Formula; Case; Method; Result
As–Se pair (neutral atoms, isolated); lowest electronic state located, positive if the negative end points away from Se; scalar-relativistic r²SCAN; "dipole moment (1.2 Å apart) 0.92 D; dipole moment (1.3 Å apart) 0.88 D; dipole moment (1.4 Å apart) 0.80 D; dipole moment (1.5 Å apart) 0.68 D; dipole moment (1.6 Å apart) 0.51 D; dipole moment (1.8 Å apart) 0.09 D"
gaseous Bi(OH)3; name: trihydroxobismuth; ωB97M-V without VV10//ωB97X-D3(BJ); dipole moment 1.08 D
gaseous NbF4(OiPr); -; PBE0-D3(BJ); "dipole moment 5.21 D; HOMO energy -9.83 eV; theoretical HOMO-LUMO gap 7.51 eV; zero-point energy 281.5 kJ/mol; standard entropy at 298 K 467 J/(mol K); harmonic wavenumber of the strongest infrared band 689 cm-1"
gaseous MgF; name: magnesium monofluoride; ωB97M-V without VV10//ωB97X-D3(BJ); dipole moment 3.48 D
gaseous BiH2I; -; PBE0-D3(BJ); "dipole moment 2.82 D; HOMO energy -7.18 eV; theoretical HOMO-LUMO gap 4.98 eV; zero-point energy 33.8 kJ/mol; standard entropy at 298 K 307 J/(mol K); harmonic wavenumber of the strongest infrared band 1826 cm-1"
gaseous Cu(allyl); -; PBE0-D3(BJ); "dipole moment 2.16 D; HOMO energy -5.78 eV; theoretical HOMO-LUMO gap 3.81 eV; zero-point energy 181.5 kJ/mol; standard entropy at 298 K 314 J/(mol K); harmonic wavenumber of the strongest infrared band 903 cm-1"
gaseous SnF4; -; PBE0-D3(BJ); "dipole moment 0.01 D; HOMO energy -12.44 eV; theoretical HOMO-LUMO gap 8.80 eV; zero-point energy 21.2 kJ/mol; standard entropy at 298 K 325 J/(mol K); harmonic wavenumber of the strongest infrared band 686 cm-1"
gaseous WF6(thf); thf: tetrahydrofuran; PBE0-D3(BJ); "dipole moment 6.33 D; HOMO energy -8.86 eV; theoretical HOMO-LUMO gap 5.50 eV; zero-point energy 354.8 kJ/mol; standard entropy at 298 K 481 J/(mol K); harmonic wavenumber of the strongest infrared band 669 cm-1"